FeMn (space group P4/mmm) was studied in r2SCAN, where its bulk modulus K equals 314 GPa.
PdNbSi (space group Pnma) was studied in PBEsol, where its bulk modulus K equals 214 GPa.